Simulation summary

cubic gallium monoarsenide, sulfur on the arsenic site neighboring an arsenic vacancy defect (S(As)–Vac(As)), net spin 1 μB at charge +1 and 0 μB at charge 0 / HISS (remark: one charge is never the lowest (negative U); other motions may carry the capture; one vibration describes it poorly; from an extrapolated curve; such barriers missed their lab check, and real ones can be far lower) / Eb (Marcus), electron capture, q = +1: 0.15 eV
rutile germanium oxide, copper on the germanium site (Cu(Ge)), net spin 2 μB at charge -1 and 1 μB at charge -2 / DD-r2SCAN (remark: such barriers missed their lab check, and real ones can be far lower) / Eb (Marcus), electron capture, q = -1: 0.27 eV / classical hole trapping barrier from configuration-coordinate potential energy curves, defect charge -2 before capture: 1.39 eV / Marcus-theory energy barrier to hole capture, initial charge -2: 1.20 eV
diamond cubic elemental silicon (#227), substitutional antimony atom neighboring a silicon interstitial (Sb(Si)–Si(i)), net spin 0 μB at charge +1 and 1 μB at charge 0, in a metastable form at charge +1 and 0 / DD-r2SCAN (remark: such barriers missed their lab check, and real ones can be far lower) / Eb (Marcus), electron capture, q = +1: 0.18 eV / Marcus-theory energy barrier to hole capture, initial charge 0: 2.07 eV
MgO (magnesium monoxide) (#225), palladium on the magnesium site (Pd(Mg)), net spin 2 μB at charge 0 and 1 μB at charge -1 / HSE06 (remark: such barriers missed their lab check, and real ones can be far lower) / Eb (Marcus), electron capture, q = 0: 0.16 eV / classical hole trapping barrier from configuration-coordinate potential energy curves, defect charge -1 before capture: 1.90 eV / Marcus-theory energy barrier to hole capture, initial charge -1: 1.54 eV
4H-carborundum, scandium on the silicon site neighboring scandium on the silicon site (Sc(Si)–Sc(Si)), on the quasi-cubic site of Si and the quasi-cubic site of Si, net spin 0 μB at charge 0 and 1 μB at charge -1, in a metastable form at charge -1 / HSE06 (remark: the spin is unsure; may be a broken-symmetry spin state; such barriers missed their lab check, and real ones can be far lower) / Marcus-theory energy barrier to hole capture, initial charge -1: 0.01 eV
α-quartz SiO2 (P3221), P on Si's site next to interstitial H, net spin 0 μB at charge +2 and 1 μB at charge +1 / HSE06 (remark: it has rearranged away from the named sites; one charge is never the lowest (negative U); the pair isn't bound at some charges; the carrier changes its orbital on the way; one vibration describes it poorly; from an extrapolated curve; such barriers missed their lab check, and real ones can be far lower) / Eb (Marcus), electron capture, q = +2: 0.03 eV / Marcus-theory energy barrier to hole capture, initial charge +1: 0.04 eV
monoclinic HfO2 (P21/c), interstitial Ni, net spin 1 μB at charge +1 and 0 μB at charge 0 / HISS (remark: a lower electronic state was found; other motions may carry the capture; one vibration describes it poorly; the host also self-traps holes; such barriers missed their lab check, and real ones can be far lower) / Marcus-theory energy barrier to hole capture, initial charge 0: 1.54 eV
sinoite (disilicon dinitride oxide), iron on the silicon site (Fe(Si)), net spin 4 μB at charge 0 and 5 μB at charge -1 / DD-r2SCAN (remark: such barriers missed their lab check, and real ones can be far lower) / Marcus-theory energy barrier to hole capture, initial charge -1: 0.16 eV